First-principles data

GW (G0W0@PBE) run on In2GaP3 (P3m1), -2.25% biaxial strain in the (0001) plane, other dimensions held finished: calculated band gap = 1.33 eV
DD-RSH-CAM run on orthorhombic CdBe3S3Se (Pmm2) finished: calculated band gap = 4.12 eV